DFT results

When Ga19B5N24 (P1) (spin polarization neglected) is calculated with r²SCAN, the heat of formation is -0.6 eV per atom.

When the (001) facet of ScNb2Tc2 (I4/mmm) is calculated with r²SCAN, the specific surface energy is 2.1 J/m².

We ran r²SCAN on the (110) surface of MoO2 (I41/a) and found that its adsorption energy of intact H2 (r²SCAN) is -0.42 eV.

We ran rev-vdW-DF2 on BiSb2I9Br6Cl18 (P-1) and found that its average volume per atom is 32 Å3/atom.

We ran r²SCAN on Ba2Ti3TaAs4O2 (Cmmm) and found that its incompressibility is 82 GPa.

When Heusler Au2HfIn is calculated with r²SCAN, the heat of formation is -0.4 eV per atom.

When wurtzite AlAs (P63mc) is calculated with r2SCAN with spin-orbit coupling, the spin-orbit split-off energy Δ_SO (r2SCAN) is 0.299 eV, the spin splitting at the top of the valence band with the r2SCAN meta-GGA is 0.000 meV, the coefficient of the k-linear term in the valence-band-edge spin splitting calculated with r2SCAN is 0.00 eV Å, the relative weight of the Rashba component in the r2SCAN valence-band-edge spin texture is 0.00 % and the r²SCAN spin-splitting energy ΔE at the CBM is 0.000 meV.

We ran r²SCAN on CaScHfN3 (P3112) and found that its mass per unit volume is 6.81 g/cm³, its energy relative to the most stable decomposition products is 66 meV/atom and its cohesive energy of the solid is 6.35 eV per atom.

When stannite Cu2ZnSiTe4 (I-42m) is calculated with GGA-PBEsol, the magnetic moment per atom is 0.0 μB per atom.

We ran HSE on Ag2ZrO3 (C2/m) and found that its magnetic moment per atom is 0.0 μB per atom.

When SrTh(BO3)2 (Pmn21) is calculated with HSE, the average volume per atom is 12 Å3/atom.

We ran r²SCAN on NiV2O4 (Imma) and found that its mass per unit volume is 5.12 g/cm³ and its cohesive energy of the solid is 5.81 eV per atom.

We ran r²SCAN on Li2BaGeS4 (I-42m) and found that its average volume per atom is 23 Å3/atom.

When the (321) facet of Os3Si4P3 (Im-3m) is calculated with r²SCAN (remark: may be polar), the specific surface energy is 1.8 J/m².

When Ca3Sc7Pt9 (R3m) is calculated with r²SCAN, the G-modulus is 39 GPa and the Young modulus is 104 GPa.

When K16Hg5Te8 (P4/mmm) is calculated with G0W0 with spin-orbit coupling, the calculated band gap is 1.9 eV.

We ran HSE on KNa10Al11O22 (Cm) and found that its calculated band gap is 4.5 eV.

When strontium digermanide (P-3m1) is calculated with r²SCAN, the G-modulus is 33 GPa and the Young modulus is 81 GPa.

We ran r²SCAN on Li4CuGaSe4 (P21/m) and found that its magnetic moment per atom is 0.0 μB per atom.

We ran r²SCAN on NpMo6S8 (R-3) and found that its average volume per atom is 18 Å3/atom.

When pyrochlore neodymium zirconate is calculated with r²SCAN, the heat of formation is -3.8 eV per atom. Experiment gives Nd2Zr2O7 (Fd-3m) a formation enthalpy of -4122 kJ/mol, or -3.8835 eV/atom (298 K).